transition-state theory on r2SCAN+rVV10 predicts that the reaction Zr(NMe2)4 → Zr(NMe2)3* + NMe2* (Zr(NMe2)4 = tetrakis(dimethylamido)zirconium) on bare Mo(110) (1.12 nm² cell, gas at 10 Pa) (remark: this method missed its lab check on sticking probabilities; a higher saddle may lie on the way; crowded by its periodic images) has a log10 of the prefactor of the reaction from the adsorbed state in s⁻¹ at 250 °C of 13.3 and a log10 k_fwd (k_fwd in s⁻¹, adsorbed reactant) at 250 °C of 8.9.
transition-state theory on r2SCAN+rVV10 gives the reaction [C6H6N]* + HfCl4 → Cl* + [C6H6N]HfCl3* at a full inhibitor layer of aniline (bound by aniline + OH* → C6H6N* + H2O; 2.7 per nm²) on amorphous TiO2 with 4.1 OH per 100 Å² of surface (1.46 nm² supercell, gas pressure 10 Pa) (remark: not checked against measurements; from a constrained structure, not a true saddle; one patch of a glass that a learned potential made; the top lies beyond the product, and no barrier on the way was located; with estimated vibrations) a log10 of the prefactor of the reaction from the adsorbed state in s⁻¹ at 250 °C of 13.1.
transition-state theory on r2SCAN+rVV10 gives the reaction [C5H9O2]* + Hf(NMe2)4 → NMe2* + [C5H9O2]Hf(NMe2)3 (Hf(NMe2)4 = tetrakis(dimethylamido)hafnium) at a full inhibitor layer of pivalic acid (bound by tBuCOOH + OH* → C5H9O2* + H2O; 2.8 per nm²), less one molecule per cell, on amorphous SiO2 with 4.1 OH per 100 Å² of surface (1.45 nm² supercell, gas pressure 10 Pa) (remark: not checked against measurements; an unconfirmed saddle; one patch of a glass that a learned potential made; the slab has a lower form; with estimated vibrations) a log10 of the prefactor of the reaction from the adsorbed state in s⁻¹ at 250 °C of 9.9 and a log10 k_fwd (k_fwd in s⁻¹, adsorbed reactant) at 250 °C of -1.5.
transition-state theory on r2SCAN+rVV10 gives the reaction CoCp(CO)2 → Co(C5H5)(CO)* + CO* (CoCp(CO)2 = dicarbonyl(cyclopentadienyl)cobalt) at a full inhibitor layer of (dimethylamino)trimethylsilane (bound by SiMe3(NMe2) → SiC5H14N* + ½ H2; 1.9 per nm²) on pristine Ru(0001) (1.57 nm² supercell, gas pressure 10 Pa) (remark: not checked against measurements; from a constrained structure, not a true saddle; the inhibitors move aside, over an unknown barrier; the top may be a constrained point on the way into the layer; with estimated vibrations) a log10 of the prefactor of the reaction from the adsorbed state in s⁻¹ at 250 °C of 12.0 and a log10 k_fwd (k_fwd in s⁻¹, adsorbed reactant) at 250 °C of 5.1.
transition-state theory on r2SCAN+rVV10 gives the reaction HfCp(NMe2)3 → Hf(C5H5)(NMe2)2* + NMe2* (HfCp(NMe2)3 = (cyclopentadienyl)tris(dimethylamido)hafnium) at a full inhibitor layer of ethanol (bound by EtOH → C2H5O* + ½ H2; 4.7 per nm²) on pristine Cu(111) (1.48 nm² supercell, gas pressure 10 Pa) (remark: not checked against measurements; a surface atom is drawn up, over an unknown barrier; an unconfirmed saddle; includes a rearrangement of the surface; the inhibitors move aside, over an unknown barrier; with estimated vibrations) a log10 of the prefactor of the reaction from the adsorbed state in s⁻¹ at 250 °C of 9.8 and a log10 k_fwd (k_fwd in s⁻¹, adsorbed reactant) at 250 °C of -3.2.
transition-state theory on r2SCAN+rVV10 predicts that the reaction [CH3O]* + HfCl4 → Cl* + [CH3O]HfCl3 at a full inhibitor layer of trimethoxy(propyl)silane (bound by Si(nPr)(OMe)3 → SiC5H13O2* + CH3O*; 1.7 per nm²) on clean TiN (100) facet (1.78 nm² supercell, gas pressure 10 Pa) (remark: not checked against measurements; from a constrained structure, not a true saddle; its electronic state is in doubt; the top may be a constrained point on the way into the layer; with estimated vibrations) has a log10 of the prefactor of the reaction from the adsorbed state in s⁻¹ at 250 °C of 11.6 and a log10 k_fwd (k_fwd in s⁻¹, adsorbed reactant) at 250 °C of 10.7.
transition-state theory on r2SCAN+rVV10 predicts that the reaction Mo(cht)(CO)3 → Mo(cht)(CO)2* + CO* (Mo(cht)(CO)3 = tricarbonyl(cycloheptatriene)molybdenum) on pristine Pt(111) (1.07 nm² supercell, gas pressure 10 Pa) (remark: this method missed its lab check on sticking probabilities; a lower, reacted state exists; crowded by its periodic images; its electronic state is in doubt; the adsorbed molecule has a nearly broken bond) has a log10 of the prefactor of the reaction from the adsorbed state in s⁻¹ at 250 °C of 14.0 and a log10 k_fwd (k_fwd in s⁻¹, adsorbed reactant) at 250 °C of 8.0.
transition-state theory on r2SCAN+rVV10 predicts that the reaction [C2H5S]* + MoCl5 → Cl* + [C2H5S]MoCl4 at a full inhibitor layer of ethanethiol (bound by EtSH + OH* → C2H5S* + H2O; 4.5 per nm²), less one molecule per cell, on amorphous Al2O3 with 7.2 OH per nm² (1.11 nm² cell, gas at 10 Pa) (remark: not checked against measurements; from a constrained structure, not a true saddle; one patch of a glass that a learned potential made; the slab has a lower form; with estimated vibrations) has a log10 of the prefactor of the reaction from the adsorbed state in s⁻¹ at 400 °C of 13.2 and a log10 k_fwd (k_fwd in s⁻¹, adsorbed reactant) at 400 °C of 6.4.
transition-state theory on r2SCAN+rVV10 predicts that the reaction N-H* + Ru(tmm)(CO)3 → N-Ru(CO)3(tmm·H)* (Ru(tmm)(CO)3 = tricarbonyl(trimethylenemethane)ruthenium) at a full inhibitor layer of pivalic acid (bound by tBuCOOH + NH2* → C5H9O2* + NH3; 3.4 per nm²) on amorphous Si3N4 with 4.3 NH2 and 4.3 NH per nm² (1.16 nm² cell, gas at 10 Pa) (remark: not checked against measurements; from a constrained structure, not a true saddle; its edge-sharing tetrahedra may be unusually reactive; one patch of a glass that a learned potential made; the slab has a lower form; with estimated vibrations) has a log10 of the prefactor of the reaction from the adsorbed state in s⁻¹ at 250 °C of 13.2.
transition-state theory on r2SCAN+rVV10 predicts that the reaction HfCp2Me2 → Hf(C5H5)2Me* + Me* (HfCp2Me2 = bis(cyclopentadienyl)dimethylhafnium) at a full inhibitor layer of acetic acid (bound by AcOH → C2H3O2* + ½ H2; 7.4 per nm²), less one molecule per cell, on bare W(110) (1.48 nm² cell, gas at 10 Pa) (remark: not checked against measurements; from a constrained structure, not a true saddle; the inhibitors move aside, over an unknown barrier; with estimated vibrations) has a log10 of the prefactor of the reaction from the adsorbed state in s⁻¹ at 250 °C of 10.0 and a log10 k_fwd (k_fwd in s⁻¹, adsorbed reactant) at 250 °C of -38.9.
transition-state theory on r2SCAN+rVV10 predicts that the reaction [C6H6N]* + HfCl4 → Cl* + [C6H6N]HfCl3 at a full inhibitor layer of aniline (bound by aniline + OH* → C6H6N* + H2O; 4.2 per nm²) on amorphous HfO2 with 6.7 OH per nm² (1.19 nm² cell, gas at 10 Pa) (remark: not checked against measurements; from a constrained structure, not a true saddle; one patch of a glass that a learned potential made; with estimated vibrations) has a log10 of the prefactor of the reaction from the adsorbed state in s⁻¹ at 250 °C of 13.1 and a log10 k_fwd (k_fwd in s⁻¹, adsorbed reactant) at 250 °C of 1.3.
transition-state theory on r2SCAN+rVV10 predicts that the reaction RuCp2 → Ru(C5H5)* + C5H5* (RuCp2 = bis(cyclopentadienyl)ruthenium) on m-ZrO2(-111) hydroxylated with 4.5 bridging OH nm⁻² (1.33 nm² supercell, gas pressure 10 Pa) (remark: this method missed its lab check on sticking probabilities; the saddle may be that of another motion; with estimated vibrations) has a log10 of the prefactor of the reaction from the adsorbed state in s⁻¹ at 250 °C of 13.1 and a log10 k_fwd (k_fwd in s⁻¹, adsorbed reactant) at 250 °C of -7.9.